According to DLPNO-CCSD(T)/CBS//B3LYP-D4 plus ωB97M-V/SMD solvation with no outer waters, the equilibrium in water between reactants [Cu(H2O)4]⁺ + C3H4N2 and products [Cu(C3H4N2)(H2O)3]⁺ + H2O (ligand, in any protonation state: pyrazole) (remark: the same calculation in ωB97M-V/SMD missed its lab check; the method's mean absolute error on like measurements is 9.5 log units) has a log10 of the binding constant at 25 °C of 6.3.
According to r2SCAN, an O atom (bonded to 2 Ga and 1 Zn; 3.29 Å from the defect) at interstitial H (charge -1; as H on metal; nearest metals Zn at 1.7 Å, Zn at 1.7 Å, Zn at 2.6 Å, Ga at 2.6 Å and Zn at 3.4 Å) in amorphous Ga-Zn-O with Ga:Zn = 1:2 (remark: not checked against measurements; a learned potential made the glass; usually not the lowest form at this charge; without the cell's charged background, about 0.2 eV higher per unit of positive charge; with the core hole its sign may differ) has an initial-state O 1s binding-energy shift (relative to its element's mean in the defect-free film) of -0.23 eV and an initial-state O 1s binding-energy shift (relative to the same atom without the defect) of -0.01 eV.
According to HSE06-D3(BJ)//r2SCAN+rVV10, the etch step (*Si)2(*SiH)Si(OH) + H2O(g) + H2O(g) → (*Si)(*SiH)Si(OH)2 + *SiH + H2O(g) (H2O breaking the Si-Si back bond, with a second H2O as the proton's relay) on silicon (100)-(2×1) whose dimers each hold one OH and one hydrogen, with all OH on the same side of the row (1.18 nm² cell) (remark: not checked against measurements; a better way to the gas may need less) has a desorption energy of the gaseous product of 0.51 eV.
According to r2SCAN on r2SCAN+rVV10 geometries, the reaction Si-O + HCl → Si-Cl + H-O of one molecule with one Si-O bond in methyl-terminated OSG (SiCOH) with Me/Si ≈ 0.67 (Si27C18O45H54 cell) (at one 1.63 Å bond picked for a low transition state, with the attacked Si bonded to 3 O and 1 C, and the leaving O to 2 Si at an angle of 140° to the bond) (remark: not checked against measurements; the glass is a bond-switching model) has an energy of the molecule beside the bond before it reacts (relative to the free gas and the empty glass) of -0.16 eV.
According to r2SCAN+rVV10, a single Mo_ad on TiN(111) + 1 ML O (adlayer at the next N lattice positions) (remark: this method missed its lab check on barriers; an idealized termination) has a hopping diffusion barrier in the easiest direction of 0.871 eV.
At the HISS level, one extra H2O molecule (intact or dissociated into two OH groups) in amorphous In-Ga-Zn-O (In:Ga:Zn = 4:2:3) (at a site beside a void where it rests at charge 0 as two hydroxyls, with O bonded to Zn at 2.00 Å, In at 2.28 Å, In at 2.30 Å, and O bonded to Ga at 1.92 Å, In at 2.25 Å, Fermi level at the conduction band minimum, against water vapour) (remark: a learned potential made the glass; not checked against measurements, and a related check on crystals missed; without dispersion; one site in one model) shows a formation energy (charge 0) of -1.55 eV.
According to optB88-vdW//rev-vdW-DF2, the reaction Ir(EtCp)(chd)* + O* → Ir(cyclo[CH2CHCHCHCHCH])(EtCp)* + OH* on Ir(211) (chd: 1,3-cyclohexadiene) (remark: this method puts whole depositions too far uphill) has a reaction energy (each species adsorbed separately) of -0.96 eV.
According to ωB97M-V//ωB97X-D3(BJ), gaseous C7H6 (SMILES [CH]c1ccccc1) (remark: not checked against measurements; a ground state's spin is unsure) has an adiabatic electron affinity of 1.19 eV.